Simulation summary

Cu3MnCr4O12 in Im-3; DFT-r2SCAN; ΔH_f: -1.69 eV per atom